Calculated properties

RPBE predicts that O at the Σ11 (332)[1-10] STGB in bcc Mo (one solute per 0.93 nm² of boundary area) (remark: only its sign in r2SCAN was checked against measurements) has a Rice-Wang strengthening energy per solute atom (positive = strengthening, negative = embrittling), solute in its most stable site on either fracture surface of -1.34 eV.
HSE06 on r2SCAN+rVV10 geometries predicts that a free-standing (100)-cut slab of CaF₂-type CeO2 (Fm-3m) containing 6 cation planes (H2O adsorbed on both faces, 1 per 29 Å² on each) (remark: not checked against measurements; sensitive to the arrangement of H; the k-mesh can miss a band edge) has a mean IE of the two faces of 7.33 eV, an E_ea averaged over the two sides of 3.85 eV and a calculated E_g (counting any surface states) of 3.48 eV.
HSE06 predicts that a Zn-on-Si substitution in 3C-SiC (F-43m) (energetically preferred configuration in each charge state) (remark: it may have changed its form; not checked against measurements) has a ΔE_form (+1% strain, uniaxial stress ∥ [110], q = 0, most stable orientation) of -112 meV.
scalar-relativistic r2SCAN gives a free pair of neutral sodium and bromine atoms (lowest electronic state found, positive when Br carries the partial positive charge) a dipole moment with the atoms 0.5 Å apart of 2.89 D, a dipole moment with the atoms 0.6 Å apart of 2.47 D, a dipole moment with the atoms 0.7 Å apart of 1.33 D, a dipole moment with the atoms 0.8 Å apart of 0.40 D, a dipole moment with the atoms 0.9 Å apart of -0.21 D and a dipole moment with the atoms 1 Å apart of -0.69 D.
LAK on r2SCAN geometries gives an O atom (bonded to 2 In and 2 Ga; 2.86 Å from the defect) (the lower in coupling of 2 such) at an O vacancy holding one H (charge -1; as H on metal; the missing O was bonded to 3 In and 1 Zn; nearest metals Zn at 1.5 Å, Zn at 1.7 Å, Zn at 1.8 Å, Zn at 2.4 Å and Zn at 3.2 Å) in non-crystalline InGaZnO4 (remark: such values missed their lab check; a learned potential made the glass; metals trap two of the electrons, and in HSE06 such forms are almost never as stable as charge +1; includes a lasting rearrangement of the glass) a C_Q(¹⁷O) of -2.94 MHz.
scalar-relativistic r2SCAN gives a free pair of neutral lutetium and iridium atoms (in the lowest electronic state located) an energy spacing of the two most stable electronic configurations identified at an interatomic distance of 1 Å of 0.16 eV, an energy spacing of the two most stable electronic configurations identified at an interatomic distance of 1.1 Å of 0.28 eV, an energy spacing of the two most stable electronic configurations identified at an interatomic distance of 1.2 Å of 0.47 eV, an energy spacing of the two most stable electronic configurations identified at an interatomic distance of 1.3 Å of 0.47 eV, an energy spacing of the two most stable electronic configurations identified at an interatomic distance of 1.4 Å of 0.52 eV and an energy spacing of the two most stable electronic configurations identified at an interatomic distance of 1.5 Å of 0.64 eV.
RPBE//rev-vdW-DF2 gives the Si(CH3)3 adsorbate on W(110) (remark: the same calculation in rev-vdW-DF2 missed its lab check) an E_form (ref. CH4(g), SiH4(g), H2(g)) of 0.84 eV.
r²SCAN predicts that Ti at an interstitial site in cubic CaF2 has a distance between Ti and its nearest neighbor F in the +2 charge state of 2.20 angstrom, a distance between Ti and its nearest neighbor F in the +1 charge state of 2.26 angstrom and a distance between Ti and its nearest neighbor F in the 0 charge state of 2.30 angstrom.
r2SCAN-D4//ωB97X-D3(BJ) gives the polar dissociation of an isolated GaCl2Br molecule to GaClBr⁺ and Cl⁻ by electron impact (remark: not checked against measurements) a thermochemical threshold E_th(0 K) of 8.56 eV.
optB88-vdW//r2SCAN+rVV10 gives the reaction [C3H7O]* + HfCl4 → Cl* + [C3H7O]HfCl3* at a full inhibitor layer of isopropanol (bound by iPrOH → C3H7O* + ½ H2; 3.8 per nm²), less one molecule per cell, on bare Ru(0001) (1.57 nm² cell) (remark: not checked against measurements; the separated products may be too high) an energy of the separated products relative to the separated reactants of -0.36 eV.
PBE0-D3(BJ) gives gaseous Cu(hfac)(vtms) (hfac: hexafluoroacetylacetonate, vtms: vinyltrimethylsilane, SiC5H12) an electric dipole moment of 3.47 D, a HOMO energy (E_HOMO) of -7.38 eV, a calculated HOMO-LUMO gap of 4.94 eV, an E_ZPE of 584.6 kJ mol⁻¹ and a molar entropy in the standard state at 298 K of 683 J/(mol K).
LDA gives HfO2 in the polar orthorhombic Pca2_1 structure with Y replacing 6.25% of the cations and O vacancies on 1.56% (compensating) and 3.12% (uncompensated) of the O sites (stress-free, one Hf30Y2O61 SQS, monodomain, 1 = long axis, 3 = polarization direction with fluorite as the nonpolar reference) (remark: not checked against measurements; an electronic state is unsure) a stiffness matrix element C11 of 393 GPa, a stiffness matrix element C22 of 380 GPa, a stiffness matrix element C33 of 358 GPa, a stiffness matrix element C23 of 130 GPa, a stiffness matrix element C13 of 131 GPa and a stiffness matrix element C12 of 166 GPa.
scalar-relativistic Hartree-Fock predicts that an isolated pair of neutral Ga and Os atoms (lowest electronic state found, head-on collision, by centre-of-mass energy) (remark: not checked against measurements) has a classical turning point at 300 eV of 0.888 angstrom, a classical turning point at 1000 eV of 0.663 angstrom and a classical turning point at 3000 eV of 0.4897 angstrom.
HSE06 on r2SCAN+rVV10 geometries gives the 180° domain wall on (010) in polar orthorhombic (Pca21) ZrO2 (with the tetragonal pattern reversed and the polar layers shifted by half a cell, strained across the polar axis by 0% along a and -3% along b) (remark: not checked against measurements) a calculated E_g (of a single domain, on the supercell's k-mesh) of 5.45 eV, a calculated E_g (with the walls, on the supercell's k-mesh) of 5.29 eV, a VBM energy measured from the VBM of a single domain of 0.13 eV and a ΔE_c relative to a single domain of -0.03 eV.
ωB97X-D3(BJ) gives gaseous InMeF2 (name: difluoro(methyl)indium) an E_ZPE of 1.077 eV, a lowest vibrational frequency in the harmonic approximation of 69 cm^-1 and a harmonic wavenumber of the highest-frequency mode of 3199 cm^-1.
HISS gives an O vacancy near the interface of amorphous Al2O3 on amorphous InGa3Zn2O8 (3.0 Å into the amorphous Al2O3 from interface 1, at a site bonded to 3 Al) (remark: one site in one model; a nearby site is lower; a lower state of another sort isn't counted; a lower structure may be missing; the same calculation in HSE06 missed its lab check) an effective U for charge state +1 of -0.35 eV.
LAK on r2SCAN geometries gives a Ga atom (bonded to 5 O; 3.25 Å from the defect) at interstitial H (charge -1; as H on metal; nearest metals Zn at 1.7 Å, Zn at 1.8 Å, Ga at 2.5 Å, Zn at 3.1 Å and Ga at 3.3 Å) in amorphous Ga-Zn-O with Ga:Zn = 1:1 (remark: such values missed their lab check; a learned potential made the glass; usually not the lowest form at this charge) a ⁷¹Ga C_Q of -13.2 MHz.
HSE06-D3(BJ)//r2SCAN+rVV10 predicts that the reaction PH2* → PH* + H* (decomposition of an adsorbed fragment; the group's H moves to a surface Si atom that is two bonds from its site, and its P atom bonds to a surface Si atom that is two bonds from its site) at the two atoms of one dimer (Si-PH2 and Si-H) on otherwise clean Si(001) surface in its 2×1 reconstruction under −1.5% in-plane strain (2.29 nm² simulation cell) (remark: not checked against measurements; a bare dimer is flat rather than buckled in some state) has a net energy change on reaction, ΔE of -0.26 eV and a reaction energy to the product at the most stable site found of -0.60 eV.
r2SCAN+rVV10//rev-vdW-DF2 gives SiCl3F adsorbate on Si-terminated RhSi(011) with the MnP structure (lattice axes b < a < c) (remark: the same calculation in rev-vdW-DF2 missed its lab check on binding energies) a Gibbs free energy change on adsorption (harmonic) at 200 °C and 10 Pa of 0.72 eV, a Gibbs free energy change on adsorption (harmonic) at 300 °C and 10 Pa of 0.96 eV and a Gibbs free energy change on adsorption (harmonic) at 400 °C and 10 Pa of 1.19 eV.
PBEsol ΔSCF on r2SCAN+rVV10 geometries gives a C atom (in C7H11HfN; bonded to 3 H and N; one of 2 alike) of the adsorbed product of the step O-Hf(C5H5)(NMe2)2* + H → O-Hf(C5H5)(NMe2)* + HNMe2 (earlier: HfCp(NMe2)3 binds at O-H and loses NMe2 as HNMe2) on α-cristobalite SiO2 (101) with silanol number α_OH = 4.9 nm⁻² (single silanols) (areal coverage of 0.61 per square nanometer) (remark: not checked against measurements; the product may have lower forms) a C 1s core-level shift relative to C bonded to 3 H and one N in gas-phase CpHf(NMe2)3 of -0.32 eV.
rev-vdW-DF2 predicts that OSiO_ads → SiO_ads + O_ads on aluminum-terminated theta-phase CuAl2(001) has an O-Si bond length in the transition state (breaking bond) of 2.60 angstrom, a magnitude of the TS imaginary frequency with the slab atoms held fixed of 38 cm^-1, a Q_ads^TS (Bader, net) of -2.48 e and a ΔE_ZPE‡ for the forward reaction of -0.03 eV.
ωB97M-V//r2SCAN+rVV10 predicts that C2H4 adsorbed on amorphous Si3N4 with 4.3 NH2 and 4.3 NH per nm² (coverage 0.86 per nm², reacted: 1 of its C on 1 Si, 1 of its C on 1 N, inserted into a surface bond, and in the surface 1 Si-N bond opened) (remark: not checked against measurements; one small patch, and a learned potential made the glass; the surface is metastable, as it has a lower form; other products may be lower) has a reactive adsorption energy E_ads vs. gas-phase adsorbate (more negative = stronger binding) of -0.55 eV.
transition-state theory on r2SCAN+rVV10 (no better than guessing on published processes) gives the initial uptake of tricarbonyl(trimethylenemethane)ruthenium after the inhibitor pyridine (100 Pa; a full layer wherever it stays) on bare TiN(100) versus amorphous SiO2 with 4.1 OH per nm² (precursor at 10 Pa) (remark: this method missed its lab check on sticking probabilities; first steps on ideal surfaces, not a film's selectivity; one patch of a glass that a learned potential made; the limits are for a further step that takes 1 s or no time; the reference surface relaxed to a lower form; the slab has a lower form; this approach missed its lab check on selectivity; uptake on TiN(100) is rough) a lower bound on log₁₀(r_TiN(100)/r_SiO2) at 150 °C of -22.5, a lower bound on log₁₀(r_TiN(100)/r_SiO2) at 250 °C of -20.5, a lower bound on log₁₀(r_TiN(100)/r_SiO2) at 350 °C of -19.1, an upper limit of the base-10 logarithm of the uptake rate on TiN(100) relative to SiO2 at 150 °C of -15.9, an upper limit of the base-10 logarithm of the uptake rate on TiN(100) relative to SiO2 at 250 °C of -11.5 and an upper limit of the base-10 logarithm of the uptake rate on TiN(100) relative to SiO2 at 350 °C of -7.7.
PBE0-D3(BJ) predicts that the gas-phase reaction AlH2(SiH3) → AlH(SiH3) + H has an Al-H bond length to the leaving ligand in the reactant of 1.588 angstrom, a total Wiberg-Mayer bond order to the leaving ligand of 0.93, a compliance-based force constant of the bond that breaks of 207 N/m, an atoms-in-molecules (AIM) charge on the leaving ligand in the reactant of -0.74 e and a vertical bond dissociation energy, electronic energy only of 339 kJ mol⁻¹.